Computed values

compound & space group & theory & B_0 [GPa] \\
\hline
tetragonal Cu4Au & I4/m & DFT (PBEsol) & 170 \\